Simulation summary

At the PBEsol on HSE06 geometries level, Li on Ga's site next to Si on Ga's site in wurtzite GaN (P63mc) (charge 0, spin 1/2, about Cs symmetry, nucleus: Ga with 4 N at 1.93 to 1.95 Å, 1.94 Å from the atom with the most spin) shows a ⁶⁹Ga quadrupolar coupling constant CQ of 11.5 MHz and a ∫(ρ↑ − ρ↓) dV over the atom's Voronoi cell of 0.000 electrons.